First-principles data

| formula | space group | system | method | remark | formation energy [eV] |
|---|---|---|---|---|---|
| SrNb₆Sn₆ | P6/mmm, #191 | neutral Vac_Sn center (site 2 of 3), 26-atom cell, μi = μi(pure element) | r2SCAN | - | 3.75 |
| Ti₂Pt₂GeSi | R3m, #160 | neutral Vac_Ge center (site 2 of 2), 48-atom cell, μi = μi(pure element) | HSE06 | doubtful: it includes the strain energy of another functional's geometry | 4.53 |